DFT results

Calculations on cubic Laves phase ZrCr₂ with RPBE yield a heat of formation of 0.0 eV atom⁻¹.
With vdW-DF3-opt2, we obtain for rhombohedral NaYbS₂ [R3̄m, no. 166] a heat of formation of -1.7 eV atom⁻¹.